DFT results

* ScTiP2 (P4/mmm): DFT-PBEsol (remark: without LO-TO splitting) highest-frequency Γ mode without LO–TO splitting 420 cm-1